[transition-state theory on rev-vdW-DF2//r2SCAN+rVV10] clean Ru(0001) surface, HfCl4 adsorbed on a full inhibitor layer of butylphosphonic acid (bound by BuPO3H2 → PC4H10O3* + ½ H2; 5.7 per nm²), 10 Pa gas pressure, 1.57 nm² cell (remark: not checked against measurements; the reference layer relaxed to a lower form; with estimated vibrations): log10 θ_eq of the intact molecule at 250 °C, neglecting reactions = -8.7
[PBEsol] Co (P63/mmc, #194), cleavage fracture on a (0001) plane decorated with Fe_Co substitutional defects, Fe at the cleaved surface after relaxation, Fe areal density 4.78 nm⁻², i.e. 1 per 4 in-plane primitive cells, uncharged cell, interlayer spacing 1.98 Å at the cut: net Bader charge of iron = 0.20 e, shortest iron-cobalt distance = 2.458 Å, vertical position of Fe with respect to the outermost host atom (positive outward) = 0.06 Å, local magnetic moment on Fe = 2.65 Bohr magnetons
[r2SCAN] 4H-SiC, complex formed by substitutional chlorine on the carbon site and a missing carbon atom, kk configuration on C sites, total magnetic moment 0 μ_B for q = +3 and 1 μ_B for q = +2, metastable configuration for q = +3 (remark: such barriers missed their lab check, and real ones can be far lower): activation barrier for capture of an electron at charge +3, Marcus model = 1.00 eV, classical hole trapping barrier from configuration-coordinate potential energy curves, defect charge +2 before capture = 0.00 eV, Marcus barrier for hole capture in charge state +2 = 0.00 eV
[PBEsol] rock salt YS (Fm-3m, #225) (remark: not checked against measurements): A_FS (sum of spin-up and spin-down) = 31.5 Å⁻², ⟨v_F⟩ = 9.64 ×10⁵ m/s, density of states at the Fermi level = 0.445 states/(eV atom)
[r2SCAN ΔSCF] InGaZnO4 (amorphous, low density, 5.53 g/cm³), O atom (of a hydroxyl; neighbours Ga at 1.95 Å (which has 4 O), Zn at 2.19 Å (4 O), In at 2.39 Å (6 O); H at 0.972 Å; 0.97 Å from the defect) at interstitial H (charge -1; as a hydroxyl; nearest metals In at 2.5 Å, Ga at 2.5 Å, Ga at 2.6 Å, Zn at 2.6 Å and In at 3.1 Å) (remark: a learned potential made the glass; metals trap two of the electrons, and in HSE06 such forms are almost never as stable as charge +1; includes a lasting rearrangement of the glass; without the cell's charged background, about 0.2 eV higher per unit of positive charge): O 1s core-level binding energy shift relative to the O average in the defect-free film = 1.80 eV
[harmonic transition-state theory on RPBE//rev-vdW-DF2] the reaction AlH3(N(CH3)3)* → AlH3* + N(CH3)3* on Mo(110) (remark: the barrier may be too low, as DFT didn't follow the whole path; it probably has a faster way to split): log10 k_fwd (s⁻¹) at 200 °C = -2.0, log10 k_fwd (s⁻¹) at 300 °C = 0.6, log10 k_fwd (s⁻¹) at 400 °C = 2.4, log10 of the reverse rate constant in s⁻¹ at 300 °C, per site at unit coverages = 7.0, log10 of the probability of reaction per surface impingement from the gas at 300 °C = 0.0
[B3LYP-D4/C-PCM] second activated complex formed when an aqueous OH⁻ ion cleaves the silicon–oxygen bond of the SiO2 model compound Si(OSiH3)2(OCH3)-OSiH3, 3 further explicit waters, etchant at 1 mol/L, associative path; at this point: Si-O breaks: Si–O distance to the leaving group = 2.381 Å, magnitude of the unstable-mode frequency = 161 cm^-1
[r2SCAN+rVV10] wurtzite Al0.67Sc0.33N with Zn on 18.8% of the cation sites and compensating vacancies on 6.25% of the N sites, stress-free, one quasi-random Al23Sc16Zn9N45 cell, uniform polarization reversal through the layered hexagonal structure: half of the polarisation reversal 2P_s along the c-axis = 80.3 μC/cm2, average displacement of the anions with respect to the cations = 0.841 Å, effective charge of an anion over its travel = -3.04 e
[r2SCAN+rVV10] Si22C22O33H66 supercell representing low-k OSG (SiCOH) with one terminal methyl per Si, one CO2 molecule, at the limiting aperture of a single model cell, centered 1.13 Å from the closest atom of the undeformed glass, with a nearest contact of 2.30 Å from diffusant O to network H (remark: the glass is a bond-switching model): diffusion jump length λ = 5.6 Å, largest shift in position of a glass atom from before to after the hop = 3.0 Å, barrier height of that single hop above the higher of its two minima, at coarser numerical settings = 0.02 eV, ΔE‡ for that one hop from the deeper to the shallower site (coarser settings) = 0.76 eV
[rev-vdW-DF2] reaction Al(iPr-amd)* → Al* + iPr-amd* on Al/Co-terminated CoAl(110), iPr-amd: N,N'-diisopropylacetamidinate (remark: this method puts whole depositions too far uphill): reaction energy at infinite separation of the adsorbed species = 0.89 eV
[r2SCAN+rVV10] a shorted capacitor of polar (Pca21) Hf0.5Zr0.5O2 (001) between C-ended TiC(111) electrodes, 8 cation planes thick, ordered alloy, rock-salt TiC strained to fit the film, single domain, polarization counted from cubic fluorite, at the interface that the polarization points toward (remark: not checked against measurements; an electrode reconstructed; an interface reacted; the film reconstructed here): interfacial O–Ti contact density (O in the film, Ti in the electrode) = 11.4 per nm², min. contact length (film O to electrode Ti) = 2.03 Å, average O(film)–Ti(electrode) bond length = 2.07 Å, interfacial Hf–C contact density (Hf in the film, C in the electrode) = 13.9 per nm², min. contact length (film Hf to electrode C) = 2.26 Å, average Hf(film)–C(electrode) bond length = 2.60 Å
[ωB97M-V/C-PCM//B3LYP-D4] the aqueous cleavage of the Si-Si bond of SiH3-SiH3 (a cluster model of silicon) by HF with acetic acid, 3 further explicit waters, etchant at 1 mol/L, its parts already together, direct path with no adduct (remark: this method missed its lab check): Gibbs free energy barrier at 25 °C (largest rise from the reactants or any preceding minimum) = 109.4 kJ mol⁻¹, base-10 logarithm of the per-bond Eyring rate in s⁻¹ at 25 °C and a pre-associated etchant concentration of 1 mol L⁻¹ = -6.4
[r2SCAN] interstitial oxygen in amorphous gallium zinc oxide (Ga:Zn = 1:2), at a site where it rests at charge 0 as a peroxide ion, with O bonded to Zn at 1.97 Å, Zn at 2.04 Å, Zn at 2.20 Å, and O bonded to Zn at 2.01 Å, Ga at 2.20 Å, Zn at 2.50 Å (remark: a learned potential made the glass; not checked against measurements, and a related check on crystals missed; one site in one model; includes a lasting rearrangement of the glass): (0/−2) defect level above the top of the valence band = 0.81 eV
[PBEsol ΔSCF on r2SCAN+rVV10 geometries] amorphous SiO2 surface with OH at an areal density of 4.1 nm⁻², O atom (in a molecule with no bond to the surface; bonded to C; accepting 2 H bonds from O) of intact adsorbed hexafluoroacetylacetone (enol), coverage 0.69 × 10¹⁴ cm⁻² (remark: not checked against measurements; one small patch, and a learned potential made the glass; the surface is metastable, as it has a lower form): core-level O 1s binding-energy shift (relative to O bonded to C in gaseous Hhfac) = -0.47 eV
[r2SCAN ΔSCF on r2SCAN+rVV10 geometries] bare MgO(100), surface Mg atom (bonded to 5 O, and to N of the adsorbate; 0.1 Å above the adsorbate-free surface's top heavy atom; one of 3 alike) beside intact adsorbed Zr(NEtMe)4, coverage 0.71 per nm² (remark: its lab check passed, but had no case like this; its calibration, in a metal, may not carry over): Mg 2p3/2 binding energy (referenced to the vacuum level of the adsorbate-free surface, calibrated to one measured line) = 53.58 eV
[RPBE//rev-vdW-DF2] reaction Ti(CH2)* → Ti* + CH2* on Si-terminated C54-TiSi2(111) (remark: this method puts whole depositions too far uphill): reaction energy at infinite separation of the adsorbed species = 0.22 eV
[rev-vdW-DF2] surface-bound CH3NH on (001)-oriented, Mo/N-terminated beta-phase Mo2N: nearest surface Mo distance from adsorbate N = 2.21 Å, longest C-H bond length in the adsorbate = 1.11 Å, d_C–N of the adsorbed species = 1.47 Å, d_N–H of the adsorbed species = 1.03 Å
[B3LYP-D4/C-PCM] the second intermediate in the aqueous cleavage of the Si-N bond of Si(NH2)3-NHSiF3 (a cluster model of silicon nitride) by H3PO4, 3 further explicit waters, etchant at 1 mol/L, associative path; at this point: adduct: Si–N distance to the leaving group = 1.757 Å, new Si–O bond length = 1.802 Å, bond angle between the newly attached and departing groups = 86 °
[PBE0-D3(BJ) on r2SCAN+rVV10 geometries] Si4O5N2 in the amorphous state, one CH4 molecule, energetically preferred site in one glass model, centered 2.63 Å from the nearest atom of the unperturbed network, closest approach H–O at 2.17 Å (remark: not checked against measurements; a learned potential made the glass): incorporation energy E_inc (free-gas reference, negative means bound) = 0.08 eV
[transition-state theory on HSE06-D3(BJ)//r2SCAN+rVV10 with a CCSD(T) cluster correction] β-Si3N4(0001) with 6.0 NH2 and 6.0 NH per nm², etch step (*N)2(*NH)GeF + HF(g) + H2O(g) → (*N)2GeF2···*NH2 + H2O(g) (HF adding across the Ge-N back bond (to *NH), with H2O as the proton's relay; Ge in place of the reacting Si atom), 1.50 nm² cell (remark: r2SCAN+rVV10 missed its lab check on barriers): decadic logarithm of the barrier-crossing rate constant in s⁻¹ from the adsorbed state at 25 °C = -9.4, decadic logarithm of the barrier-crossing rate constant in s⁻¹ from the adsorbed state at 250 °C = -0.3, decadic logarithm of the barrier-crossing rate constant in s⁻¹ from the adsorbed state at 600 °C = 4.5
[HSE06 on r2SCAN geometries] amorphous In2O3, O atom (bonded to 4 In at 2.16 to 2.34 Å), defect-free, quenched sample 3 (remark: such values missed their lab check; a learned potential made the glass): ¹⁷O NMR quadrupolar coupling parameter C_Q = 2.45 MHz
[LDA] wurtzite GaN with La on 16.7% of the cation sites, (0001) film at -1% biaxial strain, one quasi-random Ga40La8N48 cell, lowest unconstrained path found for polarization reversal in 48 formula units (remark: not checked against measurements): switching barrier E_b = 79.0 meV per formula unit
[optB88-vdW//r2SCAN+rVV10] bare TiN(100) slab, reaction MoCl5 → MoCl4* + Cl* at a full inhibitor layer of pivalic acid (bound by tBuCOOH → C5H9O2* + ½ H2; 3.9 per nm²), 1.78 nm² surface unit cell (remark: not checked against measurements; an unconfirmed saddle; the reference layer relaxed to a lower form): E_TS relative to the separated reactants = 0.26 eV, increase in TS energy caused by the inhibitor, relative to the uninhibited surface, each at its best site = 5.33 eV
[HSE06 on r2SCAN geometries] amorphous oxide with a metal composition of In:Ga:Zn = 4:1:1, O atom (neighbours In at 2.08 Å (which has 4 O), In at 2.11 Å (6 O), Zn at 2.11 Å (4 O), In at 2.25 Å (6 O); 2.93 Å from the defect) at an O vacancy holding one H (charge 0; as H on metal; the missing O was bonded to 3 In and 1 Ga; nearest metals In at 1.8 Å, In at 1.9 Å, In at 2.5 Å, In at 3.3 Å and In at 3.4 Å) (remark: not checked against measurements; a learned potential made the glass; it may ionize in a larger cell; this form is never the stable one in HSE06): ¹⁷O a_iso = -68.0 MHz, oxygen-17 principal hyperfine parameter A of smallest magnitude = -52.0 MHz, ¹⁷O hyperfine tensor eigenvalue of second-largest magnitude = -52.0 MHz, largest-magnitude principal component of the oxygen-17 hyperfine interaction = -100 MHz